Computed values

Calculations on the reaction MoH2Cp2(g) + 5/6 (CH3)3CNH2(g) → Mo(s) + 7/3 cyclo[CH2CH2CH2CHCH](g) + 5/6 CH3CN(g) with RPBE//rev-vdW-DF2 (remark: this method missed its lab check, putting depositions too far uphill) yield a reaction energy (electronic) of -0.45 eV, a ΔG_rxn (200 °C, each gas at 1 bar) of -1.50 eV, a ΔG_rxn (300 °C, each gas at 1 bar) of -1.73 eV and a ΔG_rxn (400 °C, each gas at 1 bar) of -1.96 eV.
Calculations on the reaction Co(CO)4(g) + SiH2I2(g) → CoSi(s) + 4 CO(g) + 2 HI(g) with RPBE//rev-vdW-DF2 (remark: this method missed its lab check, putting depositions too far uphill) yield a reaction energy (electronic) of 2.32 eV, a ΔG_rxn (200 °C, each gas at 1 bar) of -0.35 eV, a ΔG_rxn (300 °C, each gas at 1 bar) of -0.85 eV and a ΔG_rxn (400 °C, each gas at 1 bar) of -1.35 eV.
Calculations on the reaction Rh(s) + Zn(C2H5)2(g) → RhZn(s) + 3/2 C(s) + 5/2 CH4(g) with RPBE//rev-vdW-DF2 (remark: this method missed its lab check, putting depositions too far uphill) yield a reaction energy (electronic) of -2.58 eV, a ΔG_rxn (200 °C, each gas at 1 bar) of -3.32 eV, a ΔG_rxn (300 °C, each gas at 1 bar) of -3.46 eV and a ΔG_rxn (400 °C, each gas at 1 bar) of -3.59 eV.
With optB88-vdW//rev-vdW-DF2, we obtain for the reaction Ni(tmeda)Cl2(g) + 5/4 Si2H6(g) → NiSi2(s) + tmeda(g) + 1/2 SiCl4(g) + 15/4 H2(g) (tmeda: tetramethylethylenediamine) (remark: this method missed its lab check, putting depositions too far uphill) a reaction energy (electronic) of -2.07 eV, a ΔG_rxn (200 °C, each gas at 1 bar) of -3.91 eV, a ΔG_rxn (300 °C, each gas at 1 bar) of -4.25 eV and a ΔG_rxn (400 °C, each gas at 1 bar) of -4.58 eV.
Calculations on the reaction Ru(s) + RuO4(g) → 2 RuO2(s) with optB88-vdW//rev-vdW-DF2 (remark: this method missed its lab check, putting depositions too far uphill) yield a reaction energy (electronic) of -4.13 eV, a ΔG_rxn (200 °C, each gas at 1 bar) of -3.00 eV, a ΔG_rxn (300 °C, each gas at 1 bar) of -2.77 eV and a ΔG_rxn (400 °C, each gas at 1 bar) of -2.55 eV.
Calculations on the reaction Ru(acac)3(g) + 3 CH3OH(g) → Ru(s) + 15/2 CH3CHO(g) + 3/2 CH2CO(g) (acac: acetylacetonate) with optB88-vdW//rev-vdW-DF2 (remark: this method missed its lab check, putting depositions too far uphill) yield a reaction energy (electronic) of 4.46 eV, a ΔG_rxn (200 °C, each gas at 1 bar) of -0.58 eV, a ΔG_rxn (300 °C, each gas at 1 bar) of -1.49 eV and a ΔG_rxn (400 °C, each gas at 1 bar) of -2.38 eV.
With RPBE//rev-vdW-DF2, we obtain for WSi2(s) formation via W(C6H6)2(g) + 2 SiH4(g) → WSi2(s) + 2 C6H6(g) + 4 H2(g) (remark: this method missed its lab check, putting depositions too far uphill) a reaction energy (electronic) of -3.83 eV, a ΔG_rxn (200 °C, each gas at 1 bar) of -5.57 eV, a ΔG_rxn (300 °C, each gas at 1 bar) of -5.91 eV and a ΔG_rxn (400 °C, each gas at 1 bar) of -6.26 eV.
With r²SCAN+rVV10//rev-vdW-DF2, we obtain for the reaction 3 RhCp(CO)2(g) + 2 Si2H6(g) → Rh3Si4(s) + 3 CpH(g) + 6 CO(g) + 9/2 H2(g) (remark: this method missed its lab check, putting depositions too far uphill) a reaction energy (electronic) of -1.75 eV, a ΔG_rxn (200 °C, each gas at 1 bar) of -6.99 eV, a ΔG_rxn (300 °C, each gas at 1 bar) of -8.01 eV and a ΔG_rxn (400 °C, each gas at 1 bar) of -9.01 eV.
Calculations on the reaction Rh(acac)3(g) + 6 chd(g) → Rh(s) + 11/2 C6H6(g) + 6 CH3C(CH2)OH(g) (acac: acetylacetonate, chd: 1,3-cyclohexadiene) with rev-vdW-DF2 (remark: this method missed its lab check, putting depositions too far uphill) yield a reaction energy (electronic) of -0.96 eV, a ΔG_rxn (200 °C, each gas at 1 bar) of -4.69 eV, a ΔG_rxn (300 °C, each gas at 1 bar) of -5.42 eV and a ΔG_rxn (400 °C, each gas at 1 bar) of -6.15 eV.
With r²SCAN+rVV10//rev-vdW-DF2, we obtain for the reaction Al(CH3)2Cl(g) → 1/6 Al4C3(s) + 1/3 AlCl3(s) + 3/2 CH4(g) (remark: this method missed its lab check, putting depositions too far uphill) a reaction energy (electronic) of -1.42 eV, a ΔG_rxn (200 °C, each gas at 1 bar) of -1.27 eV, a ΔG_rxn (300 °C, each gas at 1 bar) of -1.24 eV and a ΔG_rxn (400 °C, each gas at 1 bar) of -1.20 eV.
Calculations on the reaction Rh(EtCp)(chd)(g) → Rh(s) + 35/4 C(s) + 17/4 CH4(g) (chd: 1,3-cyclohexadiene) with r²SCAN+rVV10//rev-vdW-DF2 (remark: this method missed its lab check, putting depositions too far uphill) yield a reaction energy (electronic) of -5.25 eV, a ΔG_rxn (200 °C, each gas at 1 bar) of -7.40 eV, a ΔG_rxn (300 °C, each gas at 1 bar) of -7.79 eV and a ΔG_rxn (400 °C, each gas at 1 bar) of -8.17 eV.
With r²SCAN+rVV10//rev-vdW-DF2, we obtain for the reaction Ir(EtCp)(cod)(g) + 3/2 Al(CH3)2Cl(g) → IrAl(s) + 1/2 AlCl3(g) + cyclo[C(CCH2)CHCHCHCH](g) + 4 C2H4(g) + 1/4 C2H2(g) + 5/2 CH3(g) (cod: 1,5-cyclooctadiene) (remark: this method missed its lab check, putting depositions too far uphill) a reaction energy (electronic) of 7.76 eV, a ΔG_rxn (200 °C, each gas at 1 bar) of 2.67 eV, a ΔG_rxn (300 °C, each gas at 1 bar) of 1.74 eV and a ΔG_rxn (400 °C, each gas at 1 bar) of 0.82 eV.
Calculations on the reaction Co(Me-amd)2(g) + Al(C2H5)3(g) → CoAl(s) + 2 CH3CN(g) + 4 C2H4(g) + 2 HCN(g) + 9/2 H2(g) (Me-amd: N,N'-dimethylacetamidinate) with rev-vdW-DF2 (remark: this method missed its lab check, putting depositions too far uphill) yield a reaction energy (electronic) of 6.39 eV, a ΔG_rxn (200 °C, each gas at 1 bar) of -1.72 eV, a ΔG_rxn (300 °C, each gas at 1 bar) of -3.11 eV and a ΔG_rxn (400 °C, each gas at 1 bar) of -4.51 eV.
Calculations on the net deposition reaction TaF5 (g) + 39⁄4 SiH2Cl2 (g) -> TaSi2 (s) + 5⁄4 SiF4 (g) + 13⁄2 SiHCl3 (g) + 13⁄2 H2 (g) with RPBE//rev-vdW-DF2 (remark: this method missed its lab check, putting depositions too far uphill) yield a reaction energy (electronic) of -1.91 eV, a ΔG_rxn (200 °C, each gas at 1 bar) of -3.23 eV, a ΔG_rxn (300 °C, each gas at 1 bar) of -3.45 eV and a ΔG_rxn (400 °C, each gas at 1 bar) of -3.69 eV.
With r²SCAN+rVV10//rev-vdW-DF2, we obtain for the reaction Cu(P(CH3)3)(acac)(g) + 3 AlH3(N(CH3)3)(g) → CuAl2(s) + AlH2(acac)(g) + 3 N(CH3)3(g) + P(CH3)3(g) + 7/2 H2(g) (acac: acetylacetonate) (remark: this method missed its lab check, putting depositions too far uphill) a reaction energy (electronic) of -1.85 eV, a ΔG_rxn (200 °C, each gas at 1 bar) of -4.68 eV, a ΔG_rxn (300 °C, each gas at 1 bar) of -5.22 eV and a ΔG_rxn (400 °C, each gas at 1 bar) of -5.76 eV.
With rev-vdW-DF2, we obtain for the reaction 2 MoOCl4(g) + 7/2 SiH3N(CH3)2(g) → MoSi2(s) + MoO2Cl2(g) + 3/2 SiCl4(g) + 7/2 CH3NCH2(g) + 7 H2(g) (remark: this method missed its lab check, putting depositions too far uphill) a reaction energy (electronic) of -0.26 eV, a ΔG_rxn (200 °C, each gas at 1 bar) of -5.32 eV, a ΔG_rxn (300 °C, each gas at 1 bar) of -6.20 eV and a ΔG_rxn (400 °C, each gas at 1 bar) of -7.08 eV.
With RPBE//rev-vdW-DF2, we obtain for the reaction 3/2 Rh(s) + O3(g) → 3/2 RhO2(s) (remark: not checked against measurements) a reaction energy (electronic) of -4.22 eV, a ΔG_rxn (200 °C, each gas at 1 bar) of -3.10 eV, a ΔG_rxn (300 °C, each gas at 1 bar) of -2.88 eV and a ΔG_rxn (400 °C, each gas at 1 bar) of -2.67 eV.
With r²SCAN+rVV10//rev-vdW-DF2, we obtain for the reaction 14/3 WSi2(s) + W((CH3)3CN)2(N(CH3)2)2(g) → Si3N4(s) + 19/3 SiC(s) + 17/3 WC(s) + 15 H2(g) (remark: this method missed its lab check, putting depositions too far uphill) a reaction energy (electronic) of -4.77 eV, a ΔG_rxn (200 °C, each gas at 1 bar) of -14.98 eV, a ΔG_rxn (300 °C, each gas at 1 bar) of -16.42 eV and a ΔG_rxn (400 °C, each gas at 1 bar) of -17.88 eV.
With optB88-vdW//rev-vdW-DF2, we obtain for the reaction 7 AlH3(N(CH3)3)(g) + TiBr4(g) → Al3Ti(s) + 4 AlH2Br(g) + 7 N(CH3)3(g) + 13/2 H2(g) (remark: this method missed its lab check, putting depositions too far uphill) a reaction energy (electronic) of 3.63 eV, a ΔG_rxn (200 °C, each gas at 1 bar) of -2.90 eV, a ΔG_rxn (300 °C, each gas at 1 bar) of -4.14 eV and a ΔG_rxn (400 °C, each gas at 1 bar) of -5.37 eV.
Calculations on the reaction 1/2 CoSi(s) + SiH2Cl2(g) → 1/2 CoSi2(s) + 1/2 SiCl4(g) + H2(g) with rev-vdW-DF2 (remark: not checked against measurements) yield a reaction energy (electronic) of -0.19 eV, a ΔG_rxn (200 °C, each gas at 1 bar) of -0.37 eV, a ΔG_rxn (300 °C, each gas at 1 bar) of -0.40 eV and a ΔG_rxn (400 °C, each gas at 1 bar) of -0.44 eV.
With optB88-vdW//rev-vdW-DF2, we obtain for the reaction 4/3 RuAl(s) + RuCl4(g) → 7/3 Ru(s) + 2/3 [AlCl3]2(g) (remark: this method missed its lab check, putting depositions too far uphill) a reaction energy (electronic) of -5.15 eV, a ΔG_rxn (200 °C, each gas at 1 bar) of -4.80 eV, a ΔG_rxn (300 °C, each gas at 1 bar) of -4.74 eV and a ΔG_rxn (400 °C, each gas at 1 bar) of -4.68 eV.
Calculations on the reaction Ir(CH2CHCH2)(CO)3(g) → Ir(s) + CH2CCH2(g) + 3 CO(g) + 1/2 H2(g) with optB88-vdW//rev-vdW-DF2 (remark: this method missed its lab check, putting depositions too far uphill) yield a reaction energy (electronic) of 3.16 eV, a ΔG_rxn (200 °C, each gas at 1 bar) of 0.46 eV, a ΔG_rxn (300 °C, each gas at 1 bar) of -0.03 eV and a ΔG_rxn (400 °C, each gas at 1 bar) of -0.52 eV.
With rev-vdW-DF2, we obtain for the reaction Ru(C6H6)(chd)(g) + 16 Al(CH3)2Cl(g) → RuAl2(s) + 6 AlH(CH3)2(g) + 8 Al(CH3)Cl2(g) + 2 C6H6(g) + C2H2(g) + 10 CH3(g) (chd: 1,3-cyclohexadiene) (remark: this method missed its lab check, putting depositions too far uphill) a reaction energy (electronic) of 22.17 eV, a ΔG_rxn (200 °C, each gas at 1 bar) of 14.25 eV, a ΔG_rxn (300 °C, each gas at 1 bar) of 12.95 eV and a ΔG_rxn (400 °C, each gas at 1 bar) of 11.64 eV.
Calculations on the reaction NiCl2(g) + H2(g) → Ni(s) + 2 HCl(g) with RPBE//rev-vdW-DF2 (remark: this method missed its lab check, putting depositions too far uphill) yield a reaction energy (electronic) of -0.96 eV, a ΔG_rxn (200 °C, each gas at 1 bar) of -0.82 eV, a ΔG_rxn (300 °C, each gas at 1 bar) of -0.80 eV and a ΔG_rxn (400 °C, each gas at 1 bar) of -0.77 eV.